At the PET-OMat-S (machine-learned potential) level, a neutral Sn vacancy in Ca3PtGa3Sn2 (P31m) (27-atom cell, from the pure elements) shows an energy of formation of 0.98 eV. According to r2SCAN meta-GGA, a neutral vacant palladium site (site 1 of 4) in Sn<sub>2</sub>Pd<sub>9</sub>Hf (P4/mmm) (relative to the pure elements, supercell of 24 atoms) has an energy of formation of 2.20 eV. At the r2SCAN meta-GGA level, a neutral boron-on-manganese antisite in MnTaB<sub>4</sub> (P6/mmm) (relative to the pure elements, supercell of 48 atoms) shows an energy of formation of 4.14 eV. At the PET-OMat-S (machine-learned potential) level, a neutral vacant tantalum site in Co<sub>9</sub>NbTaTi (P4mm) (relative to the pure elements, supercell of 48 atoms) shows an energy of formation of 4.01 eV. According to PET-MAD-S 1.6 (machine-learned potential), a neutral Pt-on-Ca antisite in CaYPt2 (P4/mmm) (32-atom cell, from the pure elements) has an energy of formation of 1.57 eV. At the r2SCAN meta-GGA level, a neutral In vacancy (5-fold site) in Sr2CaPd4In3 (P-4m2) (30-atom cell, from the pure elements) shows an energy of formation of 1.54 eV. At the HSE06 hybrid DFT level, a neutral vacant scandium site in BiSc<sub>6</sub>O<sub>12</sub> (R-3) (relative to the pure elements, supercell of 38 atoms) (remark: doubtful: it includes the strain energy of another functional's geometry) shows an energy of formation of 11.88 eV. According to DFT-LDA, a neutral selenium-on-tellurium antisite (site 5 of 5) in a sheet of Ga<sub>4</sub>In<sub>2</sub>Te<sub>5</sub>Se (relative to the pure elements, supercell of 36 atoms) (remark: doubtful: it includes the strain energy of another functional's geometry) has an energy of formation of -0.29 eV. At the r²SCAN+D3(BJ) level, a neutral S vacancy (site 2 of 2) in In6TeS2Se3 (Cm) (36-atom cell, from the pure elements) shows an energy of formation of 2.91 eV. According to r²SCAN+D3(BJ), a neutral Mg-on-Zn antisite in SrMg8Zn4 (C2/m) (26-atom cell, from the pure elements) has an energy of formation of 0.38 eV. At the r2SCAN meta-GGA level, a neutral germanium-on-nickel antisite (12-fold site) in Ni<sub>3</sub>BaGe<sub>2</sub> (P6<sub>3</sub>/mmc) (relative to the pure elements, supercell of 36 atoms) shows an energy of formation of 0.38 eV. According to DFT (PBEsol), a neutral vacant niobium site in Ga<sub>3</sub>PtNb<sub>2</sub> (P6<sub>3</sub>/mmc) (relative to the pure elements, supercell of 36 atoms) has an energy of formation of 2.90 eV.